Compound  Symmetry  System  Theory  Remark  Result
ZrNb3CN3  P3m1  (11-20) surface, 7.6 Å film  MS-B86bl  -  electronic DOS in a window of about ±0.2 eV centered on the Fermi energy 0.589 states/eV per atom
MgPt₂In  I4/mmm, tetragonal  -  DFT (r2SCAN)  -  electronic DOS in a window of about ±0.2 eV centered on the Fermi energy 0.242 states/eV per atom; mean carrier speed at the Fermi energy 10.27 10⁵ m/s
HfNiP  P63/mmc  (11-20) surface, 5.5 Å film  DFT-PBEsol  -  electronic DOS in a window of about ±0.2 eV centered on the Fermi energy 0.737 states/eV per atom
Zr₂Co₂Sn  -  slab model of the (100) surface, approximately 11 Å thick, indexed in the ordered unit cell, with Fe on the outermost Co sites  DFT-PBEsol  -  electronic DOS in a window of about ±0.2 eV centered on the Fermi energy 0.984 states/eV per atom; spin polarisation of the electronic states near the Fermi level -25.70 %; maximum spin magnetic moment on a single atom 1.919 Bohr magnetons
TaWMo₃S₁₀  Cm, monoclinic  2D slab, 2 layers thick  r2SCAN+D3(BJ)  -  electronic DOS in a window of about ±0.2 eV centered on the Fermi energy 0.238 states/eV per atom
Co₂AgCu  R3̄m, rhombohedral  (112̄0) face, thickness t = 5.2 Å  DFT-PBEsol  -  electronic DOS in a window of about ±0.2 eV centered on the Fermi energy 1.078 states/eV per atom; spin polarisation of the electronic states near the Fermi level -61.87 %; maximum spin magnetic moment on a single atom 1.864 Bohr magnetons
CaRhCoP₂  I4̄m2, tetragonal  (100) face, thickness t = 3.9 Å  DFT (r2SCAN)  -  electronic DOS in a window of about ±0.2 eV centered on the Fermi energy 0.659 states/eV per atom; maximum spin magnetic moment on a single atom 0.001 Bohr magnetons
CaMnFeGe₂  I4̄m2, tetragonal  (100) face, thickness t = 7.7 Å  DFT-PBEsol  -  electronic DOS in a window of about ±0.2 eV centered on the Fermi energy 0.619 states/eV per atom; spin polarisation of the electronic states near the Fermi level -23.73 %; maximum spin magnetic moment on a single atom 2.932 Bohr magnetons
Sc3As2S  -  (010) film, about 8 Å thick, with Ga for the outermost Sc  hybrid DFT (HSE06)  -  electronic DOS in a window of about ±0.2 eV centered on the Fermi energy 0.197 states/eV per atom
YPt₂Al  P6₃/mmc, hexagonal  (112̄0) face, thickness t = 10.8 Å  GAM  -  electronic DOS in a window of about ±0.2 eV centered on the Fermi energy 0.510 states/eV per atom
Ag₃Te  P6₃/mmc, hexagonal  (0001) face, thickness t = 9.5 Å  DFT-PBEsol  -  electronic DOS in a window of about ±0.2 eV centered on the Fermi energy 0.306 states/eV per atom
Sr₂MgZn  P4/mmm, tetragonal  (110) face, thickness t = 11.0 Å  DFT (LDA)  doubtful  electronic DOS in a window of about ±0.2 eV centered on the Fermi energy 0.971 states/eV per atom
CoNi₂  I4₁/amd, tetragonal  (001) face, thickness t = 20.7 Å  DFT-PBEsol  -  electronic DOS in a window of about ±0.2 eV centered on the Fermi energy 1.320 states/eV per atom; spin polarisation of the electronic states near the Fermi level -78.27 %; maximum spin magnetic moment on a single atom 1.955 Bohr magnetons
NbCrN  P4/nmm  (110) surface, 10.6 Å film  mBEEF  -  electronic DOS in a window of about ±0.2 eV centered on the Fermi energy 0.410 states/eV per atom
TiPdCuIn  F-43m  (110) surface, 6.7 Å film  DFT-PBEsol  -  electronic DOS in a window of about ±0.2 eV centered on the Fermi energy 0.962 states/eV per atom
RhPd8  I4/mmm  (110) surface, 5.8 Å film  vdW-DF2  doubtful  electronic DOS in a window of about ±0.2 eV centered on the Fermi energy 2.196 states/eV per atom
MgPd₅Al₄  P4/mmm, tetragonal  -  DFT-PBEsol  -  electronic DOS in a window of about ±0.2 eV centered on the Fermi energy 0.354 states/eV per atom; arithmetic mean of the Voigt and Reuss shear moduli 48.81 GPa; Hill-averaged Young's modulus 131.8 GPa; elastic stiffness coefficient c11 176.9 GPa; elastic stiffness coefficient c12 135.7 GPa; elastic stiffness coefficient c13 130.8 GPa
Sc₂CoSiGe  C2/m, monoclinic  (010) face, thickness t = 7.9 Å  DFT (r2SCAN)  -  electronic DOS in a window of about ±0.2 eV centered on the Fermi energy 0.843 states/eV per atom
TiPt₄  -  slab model of the (001) surface, approximately 14 Å thick, indexed in the ordered unit cell, with Ir on the outermost Pt sites  DFT (LDA)  -  electronic DOS in a window of about ±0.2 eV centered on the Fermi energy 0.849 states/eV per atom
MgScCu2  Fm-3m  -  DFT-PBEsol  -  electronic DOS in a window of about ±0.2 eV centered on the Fermi energy 0.665 states/eV per atom; mean carrier speed at the Fermi energy 5.042 10⁵ m/s; arithmetic mean of the Voigt and Reuss shear moduli 41.04 GPa; Hill-averaged Young's modulus 106.7 GPa; elastic stiffness coefficient c11 122.8 GPa; elastic stiffness coefficient c12 71.98 GPa
Mg₂Ag₃In  P3̄m1, trigonal  (101̄0) face, thickness t = 12.2 Å  DFT-PBEsol  -  electronic DOS in a window of about ±0.2 eV centered on the Fermi energy 0.303 states/eV per atom
Co₂Ag₃Cu  P3m1, trigonal  (112̄0) face, thickness t = 4.0 Å  HSE12s  doubtful: the cells may be in different spin or electronic states, so their differences needn't come from the stated change  electronic DOS in a window of about ±0.2 eV centered on the Fermi energy 0.212 states/eV per atom; spin polarisation of the electronic states near the Fermi level -1.41 %; maximum spin magnetic moment on a single atom 2.415 Bohr magnetons
RuIrCu  P4/nmm, tetragonal  (001) face, thickness t = 10.8 Å  DFT-PBEsol  -  electronic DOS in a window of about ±0.2 eV centered on the Fermi energy 1.010 states/eV per atom
HfTiSi  P4/nmm  (101) surface, 9.9 Å film  r2SCAN+SOC  -  electronic DOS in a window of about ±0.2 eV centered on the Fermi energy 1.075 states/eV per atom
WMoGe₂Si₂  Amm2, orthorhombic  (010) face, thickness t = 9.2 Å  hybrid DFT (HSE06)  doubtful  electronic DOS in a window of about ±0.2 eV centered on the Fermi energy 0.321 states/eV per atom
Y₅Au₄Al  P4/mmm, tetragonal  -  DFT-PBEsol  -  electronic DOS in a window of about ±0.2 eV centered on the Fermi energy 0.590 states/eV per atom
NiAuSn₃  P2₁/c, monoclinic  (001) face, thickness t = 8.4 Å  DFT-PBEsol  -  electronic DOS in a window of about ±0.2 eV centered on the Fermi energy 0.378 states/eV per atom
MgZrRh  Pnma, orthorhombic  (001) face, thickness t = 12.2 Å  DFT (r2SCAN)  -  electronic DOS in a window of about ±0.2 eV centered on the Fermi energy 0.674 states/eV per atom
AgCu₄Zn₅  P4/mmm, tetragonal  (101) face, thickness t = 11.2 Å  hybrid DFT (HSE06)  -  electronic DOS in a window of about ±0.2 eV centered on the Fermi energy 0.225 states/eV per atom
CoSn₂  I4/mcm, tetragonal  (100) face, thickness t = 6.3 Å  DFT-PBEsol  -  electronic DOS in a window of about ±0.2 eV centered on the Fermi energy 0.757 states/eV per atom
NbRu₅Si₄  P4/mmm, tetragonal  (110) face, thickness t = 6.2 Å  DFT-PBEsol  doubtful  electronic DOS in a window of about ±0.2 eV centered on the Fermi energy 0.492 states/eV per atom
WPd₃  I4/mmm, tetragonal  (100) face, thickness t = 7.7 Å  hybrid DFT (HSE06)  -  electronic DOS in a window of about ±0.2 eV centered on the Fermi energy 0.413 states/eV per atom